ErLi2RbBr4Cl2 in C2 by r²SCAN+rVV10 (remark: 4f moments left out) => net spin moment 0.00 μB per atom
Au3Mn in Pm-3m by r2SCAN meta-GGA => ρ_calc 15.65 g/cc, signed distance to the hull of all other phases (positive above) 47 meV/atom, cohesive energy per atom 3.56 eV atom⁻¹, N(E_F) 0.38 per eV per atom
CeB in Cmcm by r²SCAN+rVV10 => net spin moment 0.00 μB per atom
Mg2Ca in Fd-3m by r²SCAN, Reuss's bound at 300 K => Reuss bulk modulus K_R at 300 K (r2SCAN) 29.7 GPa [expt.: Mg2Ca (P63/mmc): bulk modulus 28.9 GPa]
ThNd7 in Fm-3m by r²SCAN+rVV10 (remark: 4f moments left out) => net spin moment 0.00 μB per atom
indium(III) phosphide by DD-RSH-CAM with spin-orbit coupling => computed band-gap energy 1.42 eV [expt.: band gap 1.35 eV (300 K)]
epsilon1-Cu3Ge in Pmmn by r²SCAN, harmonic => softest optical mode frequency at the Γ point (r2SCAN, negative for an unstable mode) 103 cm^-1, highest zone-centre mode frequency from r²SCAN, neglecting LO–TO splitting 242 cm^-1, lowest r2SCAN phonon frequency at zone-boundary points q = G/2 (negative if imaginary) 64 cm^-1, softest unstable phonon frequency calculated with the r2SCAN functional (negative, or 0 if there is none) 0 cm^-1, highest frequency in the r²SCAN phonon dispersion 242 cm^-1, average phonon frequency (r2SCAN) 146 cm^-1
TiGe7O16 in Cmmm by Boltzmann equation in r²SCAN => lattice thermal conductivity anisotropy ratio κ_max/κ_min at 300 K (BTE, r2SCAN) 2.18, smallest principal value of the lattice thermal conductivity tensor at 300 K calculated with the r²SCAN functional 20.2 W m-1 K-1, average phonon linewidth-to-frequency ratio at 300 K from the Boltzmann transport equation with r2SCAN 1.20 %, Tr(κ_L)/3 at 300 K from DFT (r2SCAN) and the Boltzmann transport equation 28.71 W m-1 K-1
BiGa4Sb3(11-20) slab in R3m by r2SCAN meta-GGA => surface energy 0.51 J/m2
DyTa3S6 in P6322, (0001) surface by r2SCAN meta-GGA => workfunction 2.43 eV
gallium antimonate(10-1) slab in P2_1/c by r2SCAN meta-GGA => surface energy 1.30 J/m2
SnMnMg in Pnma by r2SCAN meta-GGA => maximum local magnetic moment 4.00 Bohr magnetons, spontaneous magnetization 0.00 T, absolute value of the spin polarization at E_F 0.00 %, energy by which FM order is favored over the best competing order -71 meV per magnetic atom
CdAg2GeTe4 in Pc, temperature: 300 by Boltzmann equation in PET-MAD, on a structure that the potential relaxed and DFT didn't => MLIP-BTE fraction of phonon thermal conductivity arising from intermode tunneling at 300 K 11.13 %, MLIP-BTE ratio of four-phonon to total scattering for heat-conducting modes at T = 300 K 18.5 %, MFP below which phonons contribute 50% of κ_lat at 300 K (ML potential, BTE) 51.7 nm, phonon thermal conductivity along a at 300 K from the BTE with MLIP force constants 0.93 W m-1 K-1, κ_L along b at 300 K (BTE, MLIP) 0.86 W m-1 K-1, κ_L,c(300 K) from MLIP + phonon BTE 0.87 W m-1 K-1
thionyl difluoride(110) slab in Pmn2_1 by r²SCAN+rVV10 => surface energy 0.09 J/m2
TaPbBa2O6 in R-3 by DFT-LDA => net spin moment 0.00 μB per atom
Ba7Ru2O12 in P21 by r2SCAN meta-GGA => heat of formation -2.36 eV atom⁻¹